CsCl-type strontium monosulfide(1 1 1) (terminated by a half-occupied layer of Sr, with S beneath, from the bulk band edges) was studied in r2SCAN, where its valence band maximum below the vacuum level equals 3.76 eV.

The (1-10) surface of KAlAs2O7 (P-1) (ending in 2 O over 2 O and Al, from the bulk band edges) was studied in r2SCAN, where its valence band maximum below the vacuum level equals 7.82 eV.

B₁₂BeC₂(0001) (R3̄m, rhombohedral) (terminated by 3 B, with C beneath, from the bulk band edges) was studied in HSE06, where its valence band maximum below the vacuum level equals 5.91 eV.

Within r2SCAN, ordered Hg₀.₅Cd₀.₅O(3 1 1̄) (C2/m, monoclinic) (O-terminated, with HgCd beneath, from the bulk band edges) is found to have a valence band maximum below the vacuum level of 5.40 eV.

Within HSE06, the (11-1) surface of Zr(C2O4)(OH)2 (C2/c) (ending in H over O, from the bulk band edges) is found to have a valence band maximum below the vacuum level of 8.30 eV.

Within r2SCAN, Ba₂NdO₆Ru(1 0 0) (C2/m, monoclinic) (O-terminated, with 2 Ba beneath, from the bulk band edges) (remark: 4f levels left out) is found to have a valence band maximum below the vacuum level of 3.44 eV.

Within HSE06, CLaO(0 0 1) (C2/m, monoclinic) (O-terminated, with La beneath, from the bulk band edges) is found to have a valence band maximum below the vacuum level of 6.05 eV.

Within HSE06, BCuS₂(1 0 0) (P2₁, monoclinic) (S-terminated, with Cu beneath, from the bulk band edges) is found to have a valence band maximum below the vacuum level of 6.09 eV.

Within r2SCAN, h-barium metatitanate(101̄2) (terminated by 2 O, with a half-occupied layer of Ba₄O₄, Ti and O beneath, from the bulk band edges) is found to have a valence band maximum below the vacuum level of 5.34 eV.

CaSr₅Te₆(1 3 1) (C2/m, monoclinic) (CaSr5Te6-terminated, with CaSr5Te6 beneath, from the bulk band edges) was studied in r²SCAN+rVV10, where its valence band maximum below the vacuum level equals 4.68 eV.

Within r2SCAN, the (100) surface of TbN (Fm-3m) (ending in TbN over TbN, from the bulk band edges) (remark: 4f levels left out) is found to have a valence band maximum below the vacuum level of 3.37 eV.

Within r2SCAN, Ba₂O₇Si₂Zn(0 1 0) (C2/c, monoclinic) (terminated by 2 Ba, with 2 O beneath, from the bulk band edges) is found to have a valence band maximum below the vacuum level of 3.91 eV.

Ba₂BiMgSb(0 1 0) (Cmc2₁, orthorhombic) (Ba-terminated, with Bi beneath, from the bulk band edges) was studied in r²SCAN+rVV10, where its valence band maximum below the vacuum level equals 3.17 eV.

rock-salt caesium hydride(1 1 0) (terminated by a half-occupied layer of CsH, with CsH beneath, from the bulk band edges) was studied in HSE06, where its valence band maximum below the vacuum level equals 3.82 eV.

Within r²SCAN+rVV10, C₁₂H₁₀N₂O₄SZn(0 0 1) (C2/c, monoclinic) (O-terminated, with O and ZnS beneath, from the bulk band edges) is found to have a valence band maximum below the vacuum level of 7.63 eV.

The (010) surface of SnSO4 (P-1) (ending in O over O and Sn, from the bulk band edges) was studied in HSE06, where its valence band maximum below the vacuum level equals 6.34 eV.

Within HSE06, BaClO₃V(1 0 1) (Pnma, orthorhombic) (Cl-terminated, with Ba beneath, from the bulk band edges) is found to have a valence band maximum below the vacuum level of 7.74 eV.

The (10-1) surface of MoO2(NO3)2 (P21/c) (ending in half a plane of O over N, 2 O, O, Mo, O, half a plane of O and 2 O, from the bulk band edges) was studied in r²SCAN+rVV10, where its valence band maximum below the vacuum level equals 8.58 eV.

Within r²SCAN+U, hexagonal perovskite Ba₃Cr₂O₉W(112̄0) (terminated by 2 O, with O beneath, from the bulk band edges) is found to have a valence band maximum below the vacuum level of 5.27 eV.

Within HSE06, Ag₂GeS₃(0 1 0) (Cc, monoclinic) (S-terminated, with GeS beneath, from the bulk band edges) is found to have a valence band maximum below the vacuum level of 6.07 eV.

The (010) surface of Ag2GeTe3 (Cc) (ending in Te over GeTe, from the bulk band edges) was studied in HSE06, where its valence band maximum below the vacuum level equals 5.27 eV.

Within r2SCAN, the (010) surface of SrCaLaBiO6 (Pc) (ending in O over O and SrO, from the bulk band edges) is found to have a valence band maximum below the vacuum level of 6.24 eV.

KC₆O₃NH₂Cl₂(0 0 1) (P1̄, triclinic) (Cl-terminated, with H beneath, from the bulk band edges) was studied in HSE06, where its valence band maximum below the vacuum level equals 5.94 eV.

Within r2SCAN, the (111) surface of Ba2ZnWO6 (Fm-3m) (ending in half a plane of Zn over BaO3, from the bulk band edges) is found to have a valence band maximum below the vacuum level of 4.79 eV.